First-principles data

| crystal | space group | method | remark | reciprocal of the direction-averaged inverse hole effective mass [m0] |
|---|---|---|---|---|
| ordered RbMgP₀.₅Sb₀.₅ | P4mm, no. 99 | MGGAC | - | 0.654 |
| SrMg₂P₂O₈ | R-3, no. 148 | LDA | - | 2.269 |
| FrNa₃I₄ | Cmmm, no. 65 | PBEsol | doubtful | 0.903 |
| BaSn2S3 | P-3m1 | PBEsol | - | 0.344 |